formula	system	theory	remark	result
c-silicon	substitutional Ni dopant, charge -2, spin 1, about C3v symmetry, nucleus: Si with 4 Si at 2.36 to 2.37 Å, 3.8 Å from the atom with the most spin, mean of 6 alike	DD-PBE0 on HSE06 geometries	-	net spin on the atom (in its Voronoi cell) 0.039 electrons
4H-silicon carbide	B at the C position paired with B at the C position, 4H polytype, charge -1, spin 1/2, on the quasi-cubic site of C and the quasi-cubic site of C, about Cs symmetry, nucleus: Si with 2 C at 1.87 to 1.88 Å and 2 B at 1.96 Å, 1.96 Å from the atom with the most spin	hybrid DFT (HSE06)	-	net spin on the atom (in its Voronoi cell) 0.106 electrons; net s spin on the atom (in its PAW sphere) -0.002 electrons; net p spin on the atom (in its PAW sphere) 0.070 electrons; net d spin on the atom (in its PAW sphere) 0.015 electrons
β-silicon nitride	Mn at the Si position, charge -2, spin 5/2, about Cs symmetry, nucleus: Si with 4 N at 1.64 to 1.75 Å, 2.94 Å from the atom with the most spin, mean of 3 alike	r²SCAN on HSE06 geometries	-	net spin on the atom (in its Voronoi cell) 0.018 electrons
alpha-quartz silicon dioxide	Sc at the Si position, charge 0, spin 1/2, about C1 symmetry, nucleus: Si with 4 O at 1.59 to 1.63 Å, 4.18 Å from the atom with the most spin	hybrid DFT (HSE06)	HSE06, which gave the structure, may spread the hole too far	net spin on the atom (in its Voronoi cell) 0.000 electrons; net p spin on the atom (in its PAW sphere) -0.001 electrons; net d spin on the atom (in its PAW sphere) 0.001 electrons